Computed values

When the Pb_Al defect in AlIn3S6 in R3 (1/4 substitution) is calculated with PBE+D3 (remark: doubtful: the moment doesn't fit the electron count, so bands are partly filled on this k-mesh), the net magnetic moment of the simulation cell (spin only) is 0.794 μB and the max. atomic spin moment m_s is 0.109 μB.

We ran r²SCAN+rVV10 on a neutral S vacancy (site 3 of 4) in MoSTe in P3m1 (36-atom cell) and found that its net magnetic moment of the simulation cell (spin only) is 2.029 μB and its max. atomic spin moment m_s is 0.464 μB.

We ran DFT (r2SCAN) on the neutral Va_Sc defect (site 1 of 2) in Sc2InGaO6 in R3 (40-atom simulation cell) and found that its net magnetic moment of the simulation cell (spin only) is 3 μB and its max. atomic spin moment m_s is 0.636 μB.

We ran DFT (PBEsol) on the neutral Va_P defect (next to 2 Al and 2 In) in InAl2P3 in Imm2 (30-atom simulation cell) and found that its net magnetic moment of the simulation cell (spin only) is 0.998 μB and its max. atomic spin moment m_s is 0.049 μB.

When the neutral Va_N defect (site 1 of 2) in beta-trisilicon tetranitride (28-atom simulation cell) is calculated with PBE+D3(BJ), the net magnetic moment of the simulation cell (spin only) is 0.999 μB and the max. atomic spin moment m_s is 0.103 μB.

When a neutral P vacancy (next to 2 Al and 2 Ga) in Ga4AlP3As2 in Cm (30-atom cell) is calculated with DFT (PBE) (remark: doubtful: the moment doesn't fit the electron count, so bands are partly filled on this k-mesh), the net magnetic moment of the simulation cell (spin only) is 0.771 μB and the max. atomic spin moment m_s is 0.063 μB.

We ran DFT (PBE) on the S_Cl defect in rock salt muriate of potash in Fm-3m (1/16 substitution) and found that its net magnetic moment of the simulation cell (spin only) is 1 μB and its max. atomic spin moment m_s is 0.773 μB.

We ran DFT (PBE) on a neutral Ge vacancy (site 3 of 4) in GeSi3 in P3m1 (48-atom cell) (remark: doubtful) and found that its net magnetic moment of the simulation cell (spin only) is 0.218 μB and its max. atomic spin moment m_s is 0.026 μB.

When the F_O defect (site 3 of 4) in HfZrO4 (hafnium zirconate) in P2_1/m (F doping level: 6.25%) is calculated with DFT (PBEsol), the net magnetic moment of the simulation cell (spin only) is 0.964 μB and the max. atomic spin moment m_s is 0.144 μB.

When Sc substituting for Sr in Sr2ZnN2 in I4/mmm (1 in 10) is calculated with DFT (PBEsol) (remark: doubtful), the net magnetic moment of the simulation cell (spin only) is 0.334 μB and the max. atomic spin moment m_s is 0.022 μB.

When the Bi_S defect in wurtzite cadmium monosulfide (1/18 substitution) is calculated with RPBE, the net magnetic moment of the simulation cell (spin only) is 1 μB and the max. atomic spin moment m_s is 0.489 μB.

When a neutral Li vacancy in LiC in Immm (under -1% of biaxial strain in the (001) plane, 64-atom cell) is calculated with PW91 (remark: doubtful: the run may have ended in a false, metastable or unconverged electronic or spin state), the net magnetic moment of the simulation cell (spin only) is 0.299 μB and the max. atomic spin moment m_s is 0.044 μB.

We ran DFT (PBEsol) on the neutral Va_Y defect in LaYAl2O6 in Imm2 (40-atom simulation cell) and found that its net magnetic moment of the simulation cell (spin only) is 2.939 μB and its max. atomic spin moment m_s is 0.251 μB.

When the In_Zn defect (site 1 of 3) in CdZn3S2Se2 in P3m1 (In doping level: 16.7%) is calculated with DFT (PBE) (remark: doubtful), the net magnetic moment of the simulation cell (spin only) is 0.463 μB and the max. atomic spin moment m_s is 0.071 μB.

We ran DFT (r2SCAN) on the Sn_Ni defect (site 2 of 2) in MgNi4S8 in R-3m (1/8 substitution) and found that its net magnetic moment of the simulation cell (spin only) is 3.904 μB and its max. atomic spin moment m_s is 1.389 μB.

We ran DFT (PBEsol) on the Sr_K defect (10-fold site) in K3ZnH5 in I4/mcm (1/12 substitution) (remark: doubtful) and found that its net magnetic moment of the simulation cell (spin only) is 0.205 μB and its max. atomic spin moment m_s is 0.019 μB.

We ran DFT (PBE) on Se substituting for As (site 1 of 2) in Al3P2As in P1 (1 in 4) (remark: doubtful) and found that its net magnetic moment of the simulation cell (spin only) is 0.276 μB and its max. atomic spin moment m_s is 0.009 μB.

When the O_As defect (next to 4 Al) in GaAlAsSb in P3m1 (O doping level: 25%) is calculated with DFT (LDA) (remark: doubtful), the net magnetic moment of the simulation cell (spin only) is 0.074 μB and the max. atomic spin moment m_s is 0.026 μB.

We ran LAK on the Fe_Zn defect (site 1 of 3) in Zn3TeO6 (trizinc tellurate) in R3 (Fe doping level: 16.7%) (remark: doubtful: the moment doesn't fit the electron count, so bands are partly filled on this k-mesh) and found that its net magnetic moment of the simulation cell (spin only) is 4.106 μB and its max. atomic spin moment m_s is 3.916 μB.

When Ta substituting for Zr in reidite (ZrSiO4) in I41/a (1 in 4) is calculated with DFT (PBEsol), the net magnetic moment of the simulation cell (spin only) is 1 μB and the max. atomic spin moment m_s is 0.717 μB.

When a neutral Si vacancy (site 1 of 2) in GeSi2N4 in P21/m (28-atom cell) is calculated with HSE06+D3(BJ) (remark: doubtful), the net magnetic moment of the simulation cell (spin only) is 4 μB.

We ran DFT (PBE) on the Bi_Se defect (site 2 of 4) in Cd2SSe in Pm (1/8 substitution) (remark: doubtful) and found that its net magnetic moment of the simulation cell (spin only) is 0.111 μB and its max. atomic spin moment m_s is 0.023 μB.

We ran DFT (r2SCAN) on the neutral Cu_Cr defect in CuCrHfSe4 in P2/m (28-atom simulation cell) and found that its net magnetic moment of the simulation cell (spin only) is 8.962 μB and its max. atomic spin moment m_s is 3.083 μB.

When the S_N defect (site 3 of 3) in BaSi6N8 in Imm2 (1/16 substitution) is calculated with LAK, the net magnetic moment of the simulation cell (spin only) is 1.001 μB and the max. atomic spin moment m_s is 0.026 μB.